Compound	Symmetry	Case	Method	Remark	Result	expt.
CsCuF4	I4/mcm	-	r2SCAN+U	-	volume 20 Å³ per atom	-
ZnBeGe2N4	I-4	Re on Ge's site	r2SCAN, against HSE06's band edges	-	defect's donor level, below the conduction-band bottom 1.14 eV; defect's acceptor level, above the valence-band top 3.53 eV; defect's deepest level, from the nearer band edge 1.61 eV	-
C	Immm	(101) surface	HSE06, as a correction to r2SCAN+rVV10	-	ionisation energy by HSE06 5.66 eV; electron affinity by HSE06 at the most stable face 4.26 eV	C (diamond, Fd-3m): electron affinity -1.3 eV (hydrogen-terminated surface); C60 (fullerite, Fm-3m): ionisation energy 6.1 eV (UPS and inverse photoemission)
BaCdGeTe4	Ama2	(110)-oriented surface	r2SCAN+rVV10	-	surface energy 0.4 J/m²	-
Zn16IrSi15O48	P1	-	DFT (r2SCAN)	the magnetic order is undecided	net magnetic moment 0.0 μB per atom	-
chalcopyrite copper aluminum selenide	I-42d	-	r2SCAN+rVV10	-	density 4.83 g/cm³; energy above competing phases -35 meV/atom; cohesive energy 4.06 eV/atom	density 4.7 g/cm³ (chalcopyrite)
Ba2PbB6O12	R-3c	(0001)-oriented surface	HSE06, as a correction to r2SCAN+rVV10	-	ionisation energy by HSE06 5.51 eV; electron affinity by HSE06 0.08 eV	-
NaBiTe2	I4_1/amd	-	DFT (r2SCAN)	-	volume 32 Å³ per atom	-